HSE06 predicts that a single F-for-O substitution in amorphous-phase InGaZnO₄ (site: O, original bonds: O–Ga 1.85 Å, O–Ga 1.86 Å, O–Zn 2.11 Å) (remark: a learned potential made the glass; not checked against measurements; one site in one model) has a reaction energy for filling the oxygen vacancy with ½F₂ (charge state 0 → +1, Fermi level at the CBM, negative if favorable) of -4.47 eV and a reaction energy for filling the oxygen vacancy with ½F₂ (charge state +2 → +1, Fermi level at the CBM, negative if favorable) of -4.62 eV.
PBEsol on rescaled r2SCAN geometries gives a free-standing 2.9 nm thick (110) film of Mo [Im-3m] (13 atomic layers) (remark: not checked against measurements) an E − E_bulk per atom at 0 K of 0.209 eV per atom and an effective surface energy γ_eff at 0 K (excess energy per nominal area) of 3.15 J/m².
transition-state theory on HSE06-D3(BJ)//r2SCAN+rVV10 gives the reaction Hf(NMe2)4 → HfC8H24N4(H)* (in which the surface's O-H bond parts, with what it took from the surface in brackets; Hf(NMe2)4 = tetrakis(dimethylamido)hafnium) at a full inhibitor layer of methanesulfonic acid (bound by MeSO3H + OH* → CH3SO3* + H2O; 4.2 per nm²) on a-HfO₂ with a surface OH coverage of 6.7 per nm² (lateral cell area 1.19 nm², under 10 Pa of gas) (remark: not checked against measurements; a product has no bond to the surface, and might desorb; one patch of a glass that a learned potential made; other bonds change too; the product can fall back, so it assumes a further step that takes 1 s; with estimated vibrations) a lg(r_net / s⁻¹) per site, competing pathways excluded, T = 150 °C of -15.5, a lg(r_net / s⁻¹) per site, competing pathways excluded, T = 250 °C of -15.6 and a lg(r_net / s⁻¹) per site, competing pathways excluded, T = 350 °C of -16.5.
DD-r2SCAN predicts that the vacancy-Y pair (VAl–YAl) in w-aluminum nitride (spin magnetic moments of 2 and 1 μB in charge states -1 and -2, respectively, metastable in charge state -1) (remark: such values missed their lab check) has a luminescence band width at 0 K for capture of an electron by the defect with charge -1 of 0.54 eV.
ωB97M-V//ωB97X-D3(BJ) predicts that the gas-phase dissociation BCl2(NMe3)⁻ (in loosely held pieces) → BCl(NMe3) + Cl⁻ (remark: not checked against measurements) has a fragmentation energy at 0 K of 0.93 eV.
PBE0-D3(BJ)//ωB97X-D3(BJ) gives the gas-phase dissociative electron attachment e⁻ + GaHEt2 → GaHEt + C2H5⁻ (remark: not checked against measurements) a thermochemical threshold at 0 K of 3.25 eV.
B2GP-PLYP-D3(BJ)//ωB97X-D3(BJ) predicts that the electron-induced loss of a singly charged oxygen cation from gas-phase HCOOH leaving neutral HOCH and 2 free electrons (parent molecule: formic acid) (remark: this method's mean absolute error is over its lab check's limit) has a thermochemical threshold at 0 K of 21.19 eV.
PBEsol predicts that randomly located nitrogen vacancy defects (V_N) in ZrN (zirconium nitride) [Fm3̄m] (24% of N sites, equivalent to 12.0 per 100 total lattice sites) has a crystal density of 7.13 g/cm^3 and a relative volume difference from the pristine crystal with the same number of sites (uncertain by 0.5 percentage points or more) of 0.4 %.
ωB97X-D3(BJ) predicts that gaseous TiHF2 (name: difluorohydridotitanium) has a net Hirshfeld charge on the Ti atom of 0.69 e, a net Hirshfeld charge on the H atom of -0.17 e, a Hirshfeld charge on each F atom of -0.26 e, a Hirshfeld Nα − Nβ for the Ti atom of 1.00, a Hirshfeld Nα − Nβ for the H atom of -0.01 and a spin population (Hirshfeld) of each fluorine atom of 0.00.
optB88-vdW//rev-vdW-DF2 gives SiF₂CH₃(a) → CH₃(a) + SiF₂(a), CoSi(100), Co/Si termination (remark: not checked against measurements) a reaction energy for separately adsorbed reactants and products of 0.39 eV.
RPBE//rev-vdW-DF2 predicts that the reaction Ir(CH2CHCH2)(CO)3(g) + Al(C2H5)3(g) → IrAl(s) + 5/6 CH3CHCH2(g) + 13/4 C2H4(g) + 3 CO(g) + H2(g) (remark: this method missed its lab check, putting depositions too far uphill) has a reaction energy from total electronic energies of 1.85 eV, a reaction free energy at 200 °C with each gas at 1 bar of -2.57 eV, a reaction free energy at 300 °C with each gas at 1 bar of -3.38 eV and a reaction free energy at 400 °C with each gas at 1 bar of -4.19 eV.
r²SCAN gives Ti-doped Σ5 (001) twist grain boundary in fcc Cu (Γ = 1/0.64 atoms/nm²) (remark: this method missed its lab check) a segregation energy at the most stable site, relative to a substitutional site in bulk Cu (negative = favorable segregation) of -0.30 eV.
scalar-relativistic r2SCAN gives the neon–scandium neutral-atom pair in isolation (different orbitals for different spins, lowest state found) (remark: spin-contaminated, so the true ground state's may differ) a net number of unpaired electrons at 0.45 Å of 1, a net number of unpaired electrons at 2 Å of 1, a net number of unpaired electrons at 2.2 Å of 1, a net number of unpaired electrons at 2.4 Å of 1, a net number of unpaired electrons at 2.6 Å of 1 and a net number of unpaired electrons at 2.8 Å of 1.
scalar-relativistic ωB97M-V gives the molybdenum–silver neutral-atom pair in isolation (most stable electronic state found, E = 0 for the dissociated atoms) (remark: not checked against measurements) an interaction potential at an internuclear distance of 1.3 Å of 54.68 eV, an interaction potential at an internuclear distance of 1.4 Å of 36.33 eV, an interaction potential at an internuclear distance of 1.5 Å of 24.28 eV, an interaction potential at an internuclear distance of 1.6 Å of 16.00 eV, an interaction potential at an internuclear distance of 1.8 Å of 6.573 eV and an interaction potential at an internuclear distance of 2 Å of 2.088 eV.
HSE06 predicts that the Au-Al pair (AuSi–AlSi) in diamond cubic silicon (charge -1, spin 1/2, about Cs symmetry, nucleus: Al with 3 Si at 2.43 to 2.44 Å and 1 Au at 2.53 Å, part of the defect, 3.77 Å from the atom with the most spin) (remark: the isotropic part lacks core polarization) has an aluminum-27 A-tensor principal value closest to zero of -10.2 MHz, a principal ²⁷Al hyperfine coupling of second-largest magnitude of -11.0 MHz and a largest-magnitude principal component of A(²⁷Al) of -12.7 MHz.
ωB97M-V//ωB97X-D3(BJ) predicts that the gas-phase dissociation ZnMe2(SMe2) → ZnMe2 + Me2S (remark: not checked against measurements) has a bond dissociation energy (BDE) at 0 K of 0.21 eV.